{"compound": "Nb3Pt3Ge2Si", "space_group": "P-62m", "method": "mBEEF", "density of states within about 0.2 eV of the Fermi level [states/eV per atom]": 0.704}
{"compound": "Cu1 Ta4 Ti5", "space_group": "P4/mmm, #123", "method": "PBEsol", "density of states within about 0.2 eV of the Fermi level [states/eV per atom]": 1.676}
{"compound": "Y2IrCo3", "space_group": "R-3m", "method": "LDA", "density of states within about 0.2 eV of the Fermi level [states/eV per atom]": 1.270, "spin polarisation near the Fermi level [%]": -41.28, "largest spin moment on one atom [μB]": 1.119}
{"compound": "B2 Fe3 U1", "space_group": "P6/mmm, #191", "system": "+4.5% biaxial strain in the (0001) plane, other dimensions held", "method": "r²SCAN", "density of states within about 0.2 eV of the Fermi level [states/eV per atom]": 0.632, "energy relative to the unstrained cell [meV/atom]": 78.95, "mean in-plane stress, positive in tension [GPa]": 24.06}
{"compound": "Nb1 Pt1", "space_group": "P2/m, #10", "system": "on the lattice of NbRh", "method": "PBEsol", "density of states within about 0.2 eV of the Fermi level [states/eV per atom]": 0.605}
{"compound": "Cu1 Mo1 Pt2", "space_group": "I4/mmm, #139", "method": "vdW-DF-C09", "density of states within about 0.2 eV of the Fermi level [states/eV per atom]": 0.821, "mean Fermi velocity [10⁵ m/s]": 3.047}
{"compound": "Cu1 O1 Sc3", "space_group": "P4/mbm, #127", "method": "HSE06", "density of states within about 0.2 eV of the Fermi level [states/eV per atom]": 0.461}
{"compound": "Cr3Si", "space_group": "Pm-3n", "system": "+3% biaxial strain in the (001) plane, other dimensions held", "method": "PBEsol", "density of states within about 0.2 eV of the Fermi level [states/eV per atom]": 0.746, "energy relative to the unstrained cell [meV/atom]": 35.84, "mean in-plane stress, positive in tension [GPa]": 16.79}
{"compound": "Bi1 Ge1 In1", "space_group": "Cm, #8", "method": "HSE06", "density of states within about 0.2 eV of the Fermi level [states/eV per atom]": 0.372}
{"compound": "Sc1 Se1 Y1", "space_group": "P4/nmm, #129", "system": "-0.8% biaxial strain in the (001) plane", "method": "LAK", "density of states within about 0.2 eV of the Fermi level [states/eV per atom]": 0.710}
{"compound": "Al3 Cu3 Ru1", "space_group": "R3m, #160", "system": "+2% uniaxial strain along [11-20], other dimensions held", "method": "r²SCAN", "density of states within about 0.2 eV of the Fermi level [states/eV per atom]": 0.512, "energy relative to the unstrained cell [meV/atom]": 2.980, "uniaxial stress, positive in tension [GPa]": 3.650}
{"compound": "MnFe2Pt2Pd5", "space_group": "P4mm", "system": "-1.6% biaxial strain in the (001) plane", "method": "LDA", "density of states within about 0.2 eV of the Fermi level [states/eV per atom]": 1.059, "spin polarisation near the Fermi level [%]": -23.24, "largest spin moment on one atom [μB]": 3.709}